{"compound": "junction between Ga0.8125In0.1875Sb and In0.125Al0.75Ga0.125Sb, (001) orientation, at the in-plane lattice constant of InAs", "method": "HSE06 + SOC", "conduction band offset ΔEc (positive if lower in Ga0.8125In0.1875Sb) [eV]": 0.469, "valence band offset ΔEv (positive if lower in In0.125Al0.75Ga0.125Sb) [eV]": 0.345, "computed band gap of Ga0.8125In0.1875Sb [eV]": 0.439, "computed band gap of In0.125Al0.75Ga0.125Sb [eV]": 1.25}
{"compound": "junction between LaGaO3 and LaAlO3, (001) orientation, at the in-plane lattice constant of NdGaO3", "method": "a dielectric-dependent hybrid + SOC", "remark": "this method failed a lab check: barrier for electrons", "conduction band offset ΔEc (positive if lower in LaGaO3) [eV]": -0.325}
{"compound": "junction between AlP0.5As0.5 and In0.125Al0.875As0.125P0.875, (001) orientation, at the in-plane lattice constant of GaP", "method": "HSE06 + SOC", "conduction band offset ΔEc (positive if lower in AlP0.5As0.5) [eV]": -0.00577, "valence band offset ΔEv (positive if lower in In0.125Al0.875As0.125P0.875) [eV]": 0.130, "computed band gap of AlP0.5As0.5 [eV]": 1.85, "computed band gap of In0.125Al0.875As0.125P0.875 [eV]": 1.98}
{"compound": "junction between Sn0.03125Si0.96875 and Ge0.625Si0.375, (110) orientation, at the in-plane lattice constant of Si", "method": "HSE06 + SOC", "conduction band offset ΔEc (positive if lower in Sn0.03125Si0.96875) [eV]": 0.154, "valence band offset ΔEv (positive if lower in Ge0.625Si0.375) [eV]": -0.527, "computed band gap of Sn0.03125Si0.96875 [eV]": 0.948, "computed band gap of Ge0.625Si0.375 [eV]": 0.575}